Calculations on ZrPd₂Mg in Fm-3m with HSE06 hybrid DFT yield a lowest ω_opt(Γ) (< 0 if imaginary) of 83.78 cm-1.
With GAM, we obtain for WPt₂ in I4/mmm a lowest ω_opt(Γ) (< 0 if imaginary) of 124.2 cm-1.